{"formula": "CdGa4ON4", "sg": "Cmc21, orthorhombic", "case": "temperature: 300", "xc": "DFT-r2SCAN", "lattice thermal conductivity in its best direction at 300 K by the Boltzmann equation in r2SCAN [W/(m K)]": 41.18, "mean lattice thermal conductivity with one isotope of each element at 300 K by the Boltzmann equation in r2SCAN [W/(m K)]": 32.78, "share of the heat-carrying phonons' scattering that is by four-phonon collisions at 300 K by the Boltzmann equation in r2SCAN [%]": 7.3, "free path beyond which half of the heat is carried at 300 K by the Boltzmann equation in r2SCAN [nm]": 55.5, "lattice thermal conductivity along a at 300 K by the Boltzmann equation in r2SCAN [W/(m K)]": 41.18, "lattice thermal conductivity along b at 300 K by the Boltzmann equation in r2SCAN [W/(m K)]": 13.22}